First-principles data

Compound  System  Functional  Remark  Migration barrier of the interstitial O (along [2-1-10]) [eV]  Migration barrier of the interstitial O (along [01-10]) [eV]
O diffusion along the coincidence interface of Ru(0001) with Ti-terminated TiN(111)  commensurate 16:13 interface supercell, rotated 13.9°, TiN strained 0.3%/0.3%  PBEsol  the same calculation in r2SCAN missed its lab check; an idealized interface  1.78  1.78